| Compound | Space group | Method | Vickers hardness predicted by an empirical model [GPa] | Polycrystalline longitudinal sound velocity [km s⁻¹] | Isotropic aggregate V_S [km s⁻¹] | θ_D^el [K] |
|---|---|---|---|---|---|---|
| Al5Ga3P4As4 | Cm, No. 8 | DFT (PBEsol) | 6.177 | 5.891 | 3.361 | 396.9 |
| Ga4AlBAs4Sb2 | Cm | DFT (PBEsol) | 6.580 | 4.938 | 2.886 | 336.3 |